{"formula": "Hf-O bond breaking by F⁻(aq) in HfO2 modeled as a Hf(OH)3-OHf(OH)3 cluster", "case": "1 further explicit water, etchant at 1 mol/L, a path on which the metal first binds the new group", "xc": "B3LYP-D4/C-PCM", "remark": "this method missed its lab check; the metal has fewer neighbors than in many solids, so may react far more easily than its film; the metal may hold too few waters; with so few waters the separated reactants lie too high, so the etchant seems too reactive; ωB97M-V's barriers on metals are below measured ones; forms with a further bridge, which can be much lower, were left out", "Gibbs energy rise at 25 °C (between the two points that set ωB97M-V's barrier) [kJ/mol]": 61.3}
{"formula": "gaseous GeCl3(O2CH)", "case": "name: trichloro(formato)germane", "xc": "binary-encounter-Bethe (BEB) theory on Hartree-Fock orbitals with an ωB97M-V threshold", "remark": "not checked against measurements", "total electron-impact ionization cross section at 12 eV [Å²]": 0.133, "total electron-impact ionization cross section at 15 eV [Å²]": 1.24, "total electron-impact ionization cross section at 20 eV [Å²]": 4.53, "total electron-impact ionization cross section at 30 eV [Å²]": 9.62, "total electron-impact ionization cross section at 50 eV [Å²]": 14.2, "total electron-impact ionization cross section at 70 eV [Å²]": 15.4}
{"formula": "AlF2 adsorbed on the Al-terminated Al3Ta(110) surface", "xc": "RPBE//rev-vdW-DF2", "remark": "the same calculation in rev-vdW-DF2 missed its lab check", "formation energy (against Al(s), HF(g) and H2(g)) [eV]": -3.12}
{"formula": "antiparallel PtSe2 bilayer undergoing an interlayer translation from the AbC AcB to the AbC BaC registry", "case": "biaxially strained by +2%, stacking written from the bottom layer up, anion sites capitalized", "xc": "optB86b-vdW", "remark": "not checked against measurements; sensitive to the choice of valence shells", "energy of a shear domain wall (Frenkel-Kontorova model) [eV/nm]": 0.967, "energy of a tensile domain wall (Frenkel-Kontorova model) [eV/nm]": 1.556, "width of a tensile domain wall (Frenkel-Kontorova model) [nm]": 4.37}